When gaseous Ru(C6H6)2 (name: bis(benzene)ruthenium) is calculated with G0W0@ωB97X-D3(BJ)//ωB97X-D3(BJ) (remark: not checked against measurements), the IE of occupied level 25, numbered from the top with degenerate levels merged is 24.1 eV, the IE of occupied level 26, numbered from the top with degenerate levels merged is 25.5 eV and the IE of occupied level 27, numbered from the top with degenerate levels merged is 26.9 eV.
When gaseous Ru(CO)4(py) (name: tetracarbonyl(pyridine)ruthenium) is calculated with G0W0@ωB97X-D3(BJ)//ωB97X-D3(BJ) (remark: not checked against measurements), the IE of occupied level 25, numbered from the top with degenerate levels merged is 34.0 eV.
When gaseous Mn(MeCp) (name: (methylcyclopentadienyl)manganese) is calculated with G0W0@ωB97X-D3(BJ)//ωB97X-D3(BJ) (remark: not checked against measurements), the IE of occupied level 25, numbered from the top with degenerate levels merged is 23.8 eV and the IE of occupied level 26, numbered from the top with degenerate levels merged is 26.8 eV.
We ran G0W0@ωB97X-D3(BJ)//ωB97X-D3(BJ) on gaseous W(vtms)(CO)4 (name: tetracarbonyl(vinyltrimethylsilane)tungsten) (remark: not checked against measurements) and found that its IE of occupied level 25, numbered from the top with degenerate levels merged is 22.5 eV, its IE of occupied level 26, numbered from the top with degenerate levels merged is 23.3 eV, its IE of occupied level 27, numbered from the top with degenerate levels merged is 24.3 eV, its IE of occupied level 28, numbered from the top with degenerate levels merged is 33.6 eV and its IE of occupied level 29, numbered from the top with degenerate levels merged is 34.2 eV.
We ran G0W0@ωB97X-D3(BJ)//ωB97X-D3(BJ) on gaseous NiCl2(NMe3) (name: dichloro(trimethylamine)nickel) (remark: not checked against measurements) and found that its IE of occupied level 25, numbered from the top with degenerate levels merged is 15.2 eV, its IE of occupied level 26, numbered from the top with degenerate levels merged is 17.2 eV, its IE of occupied level 27, numbered from the top with degenerate levels merged is 17.7 eV, its IE of occupied level 28, numbered from the top with degenerate levels merged is 17.8 eV, its IE of occupied level 29, numbered from the top with degenerate levels merged is 21.1 eV and its IE of occupied level 30, numbered from the top with degenerate levels merged is 23.7 eV.